At the ωB97X-D3(BJ) level, the transition state of the gas-phase oxidative addition Cu(hfac) + CH3CH2I → Cu(C2H5)(hfac)I (singlet path; hfac: hexafluoroacetylacetonate) shows a breaking carbon–iodine bond distance of 2.50 angstrom, a bond order (Mayer) of the C–I bond undergoing cleavage of 0.58, a bond-forming Cu···C distance of 2.11 angstrom, a MBO(Cu···C) for the bond being formed of 0.48, a bond-forming Cu···I distance of 2.41 angstrom and a MBO(Cu···I) for the bond being formed of 0.74.